DFT results

r2SCAN+rVV10 gives HgCd2Te2S in Cmc21 a calculated bandgap energy of 0.7 eV.
r2SCAN meta-GGA predicts that the (103) surface of tetragonal RuMn3Y2Ge4 in P-4m2, No. 115 has a surface formation energy of 1.2 J m-2.
HSE06 hybrid DFT gives orthorhombic CdMg2S3 in Cmc2_1, No. 36 a calculated bandgap energy of 3.7 eV.
r2SCAN+rVV10 predicts that Zn2NCl in Pna21 has a modulus of rigidity (G) of 27 GPa and a Young's modulus of 69 GPa.
G0W0 from r2SCAN predicts that trigonal K2TeO3 (potassium tellurite) in P-3, No. 147 has a calculated G₀W₀ quasiparticle band gap of 6.21 eV.
r2SCAN meta-GGA gives Ba3Ta4O12 in Im-3m a bulk modulus B_0 of 204 GPa.
r2SCAN meta-GGA predicts that NaEuOsH6 in F-43m has an elongation ratio of the Wulff shape of 1, an equilibrium crystal shape (ECS) flatness of 1, a proportion of the equilibrium particle surface occupied by the dominant facet type of 100 %, a mean surface energy of the equilibrium morphology of 0.431 J m-2, an E_form (5 nm NP) of -0.394 eV per atom and a sphericity of the equilibrium crystal shape of 0.85.
r2SCAN meta-GGA gives triclinic TcAs4 in P-1, No. 2 a heat of formation of -0.2 eV per atom.
r2SCAN meta-GGA gives tetragonal CoNb4Ge in P4/mcc, No. 124 a D_calc of 8.53 g/cm3, an energy above the lowest-energy combination of other phases of 34 meV atom⁻¹, a cohesive energy of 5.97 eV per atom and a total density of states (TDOS) at E_F of 0.81 per eV per atom.
HSE06 hybrid DFT gives orthorhombic In2HgCu2S5 in C222_1, No. 20 a calculated minimum direct band gap of 0.97 eV and a calculated E_gap with SO coupling of 0.96 eV.
r2SCAN meta-GGA predicts that iron at an interstitial site (Fe_i) in rhombohedral Zr3Sc5N8 in R-3m, No. 166 has a binding energy of a single interstitial Fe atom of -6.69 eV, a relaxation volume of one Fe interstitial of 14.7 Å^3 and a M_tot(host cell + one Fe atom) − M_tot(host cell) of 0.98 μ_B.
r2SCAN meta-GGA gives orthorhombic Ni5Fe7 in Cmmm, No. 65 a maximum magnetic moment on an individual atom of 3.02 μ_B, a net magnetization of 2.04 T, an abs(P(E_F)) of 59 % and an energy advantage of parallel spin alignment over the best alternative arrangement of 45 meV per magnetic atom.
r2SCAN meta-GGA gives the (010) surface of orthorhombic Ga2PdTb in Cmcm, No. 63 a vacuum work function of 3.4 eV.
GGA-PBEsol gives cubic Y4Ge3 in I-43d, No. 220 a modulus of rigidity (G) of 46 GPa and a Young's modulus of 114 GPa.
r2SCAN meta-GGA gives Sc3SnN2 in P63/mmc a D_calc of 5.20 g/cm3, an energy above the lowest-energy combination of other phases of 6 meV atom⁻¹, a cohesive energy of 5.83 eV per atom and a total density of states (TDOS) at E_F of 0.21 per eV per atom.
In experiments on Mo3CsSe3 (P63/m), the density is 6.15 g/cm³ (X-ray density). r2SCAN meta-GGA gives hexagonal Mo3CsSe3 in P6_3/m, No. 176 a D_calc of 5.91 g/cm3, an energy above the lowest-energy combination of other phases of -64 meV atom⁻¹ and a cohesive energy of 4.47 eV per atom.
revTPSS predicts that hexagonal V3Ta2Si in P6_3/mmc, No. 194 has a volume of 14 Å³ per atom.
r2SCAN meta-GGA gives orthorhombic SrSCl in Cmce, No. 64 a heat of formation of -2.2 eV per atom.
r2SCAN meta-GGA gives the (11-21) surface of hexagonal AlPtHf in P-62m, No. 189 a surface formation energy of 1.8 J m-2.
r2SCAN+rVV10 gives monoclinic Pm2BaF8 in C2/m, No. 12 a modulus of rigidity (G) of 30.5 GPa and a Young's modulus of 81.6 GPa.
r2SCAN meta-GGA predicts that AuZnAl in F-43m has a modulus of rigidity (G) of 19 GPa and a Young's modulus of 53 GPa.
G0W0 from r2SCAN predicts that monoclinic VZrO4 in P2/c, No. 13 (start: r²SCAN) has a QP gap E_g from r2SCAN-based G0W0 of 1.86 eV, a spin-conserving E_g^dir (G0W0/r²SCAN) of 1.95 eV, a splitting between majority- and minority-spin conduction band minima in r²SCAN-based G0W0 of 0.00 eV and an exchange splitting of the valence band maximum from G₀W₀ on top of r²SCAN of 0.00 eV.
r2SCAN+U predicts that Sr8Y3BiCu8Nb4O32 in P1 has a D_calc of 6.12 g/cm3 and an energy above the lowest-energy combination of other phases of 25 meV atom⁻¹.
r2SCAN meta-GGA gives Zn15PdO16 in P1 a volume of 12 Å³ per atom.
r2SCAN meta-GGA predicts that rhombohedral AlFe5Mn2 in R-3m, No. 166 has a maximum magnetic moment on an individual atom of 3.22 μ_B, a net magnetization of 2.26 T, an abs(P(E_F)) of 53 % and an energy advantage of parallel spin alignment over the best alternative arrangement of 15 meV per magnetic atom.
r2SCAN meta-GGA predicts that monoclinic Lu3GdS6 in P2_1/m, No. 11 has a bulk modulus B_0 of 80 GPa.
r2SCAN meta-GGA gives rhombohedral Cu12Zr12O4S in R3m, No. 160 (non-spin-polarized) a heat of formation of -1.0 eV per atom.
r2SCAN+rVV10 gives interstitial Ni in Hg3CdTe4 in P-43m a binding energy of a single interstitial Ni atom of -1.34 eV, a relaxation volume of one Ni interstitial of 3.8 Å^3 and a M_tot(host cell + one Ni atom) − M_tot(host cell) of 0.00 μ_B.
rev-vdW-DF2 predicts that BiSbTe3 in R3m has a heat of formation of -0.2 eV per atom.
r2SCAN meta-GGA predicts that MgPd6In in Fm-3m has a heat of formation of -0.5 eV per atom.
r2SCAN meta-GGA gives cubic PdTa3 in Pm-3n, No. 223 a bulk modulus B_0 of 220 GPa.
r2SCAN meta-GGA gives Sr24ZnIr7O48 in P-1 a heat of formation of -2.3 eV per atom.